DFT results

Compound & System & Theory & Remark & Result \\
\hline
AlSb (F-43m) with O on 3.12% of the Sb sites (5.4×10²⁰ cm⁻³) & periodic array of neutral dopants, at the undoped r2SCAN+rVV10 lattice, site symmetry 3m, no spin-orbit coupling & HSE06 on r2SCAN geometries & not checked against measurements & theoretical mean energy of the second-lowest majority-spin in-gap impurity band relative to the VBM 1.65 eV; theoretical onset of the second-lowest majority-spin impurity band in the band gap above the VBM 1.34 eV; theoretical upper edge of the second-lowest majority-channel impurity band within the gap, above the valence-band edge 1.77 eV; filling fraction of the second-lowest in-gap impurity band in the majority-spin channel 0.0 %; percentage of the second-lowest majority-spin gap impurity band residing on the O atom 3 %; 2nd-lowest majority-spin in-gap IB weight on O's neighbors 26 % \\
rutile GeO2 (P42/mnm) with W on 6.25% of the Ge sites (2.2×10²¹ cm⁻³) & periodic array of neutral dopants, at the undoped r2SCAN lattice, site symmetry mmm, no spin-orbit coupling & HSE06 on r2SCAN geometries & not checked against measurements; another form is close in energy, and other methods may prefer it & theoretical mean energy of the second-lowest majority-spin in-gap impurity band relative to the VBM 3.05 eV; theoretical onset of the second-lowest majority-spin impurity band in the band gap above the VBM 3.02 eV; theoretical upper edge of the second-lowest majority-channel impurity band within the gap, above the valence-band edge 3.12 eV; filling fraction of the second-lowest in-gap impurity band in the majority-spin channel 100 %; percentage of the second-lowest majority-spin gap impurity band residing on the W atom 70 %; 2nd-lowest majority-spin in-gap IB weight on W's neighbors 20 % \\
β-Ga2O3 (C2/m) with V on 4.17% of the Ga sites (1.6×10²¹ cm⁻³) & periodic array of neutral dopants, site beside 6 O, at the undoped r2SCAN lattice, site symmetry m, no spin-orbit coupling & r²SCAN & not checked against measurements & theoretical mean energy of the second-lowest majority-spin in-gap impurity band relative to the VBM 2.30 eV; theoretical onset of the second-lowest majority-spin impurity band in the band gap above the VBM 2.28 eV; theoretical upper edge of the second-lowest majority-channel impurity band within the gap, above the valence-band edge 2.33 eV; filling fraction of the second-lowest in-gap impurity band in the majority-spin channel 100 %; percentage of the second-lowest majority-spin gap impurity band residing on the V atom 84 %; 2nd-lowest majority-spin in-gap IB weight on V's neighbors 9 % \\
diamond (Fd-3m) with In on 1.56% of the C sites (2.8×10²¹ cm⁻³) & periodic array of neutral dopants, at the undoped r2SCAN lattice, no spin-orbit coupling & LAK on r2SCAN geometries & not checked against measurements; the valence band edge is ill-defined & theoretical mean energy of the second-lowest majority-spin in-gap impurity band relative to the VBM 0.77 eV; theoretical onset of the second-lowest majority-spin impurity band in the band gap above the VBM 0.60 eV; theoretical upper edge of the second-lowest majority-channel impurity band within the gap, above the valence-band edge 1.08 eV; filling fraction of the second-lowest in-gap impurity band in the majority-spin channel 100 %; percentage of the second-lowest majority-spin gap impurity band residing on the In atom 24 %; 2nd-lowest majority-spin in-gap IB weight on In's neighbors 35 % \\
3C-SiC (F-43m) with Tl on 6.25% of the C sites (3.0×10²¹ cm⁻³) & periodic array of neutral dopants, at the undoped r2SCAN lattice, no spin-orbit coupling & r²SCAN & not checked against measurements; the valence band edge is ill-defined & theoretical mean energy of the second-lowest majority-spin in-gap impurity band relative to the VBM 1.54 eV; theoretical onset of the second-lowest majority-spin impurity band in the band gap above the VBM 1.10 eV; theoretical upper edge of the second-lowest majority-channel impurity band within the gap, above the valence-band edge 1.99 eV; filling fraction of the second-lowest in-gap impurity band in the majority-spin channel 83 %; percentage of the second-lowest majority-spin gap impurity band residing on the Tl atom 30 %; 2nd-lowest majority-spin in-gap IB weight on Tl's neighbors 24 % \\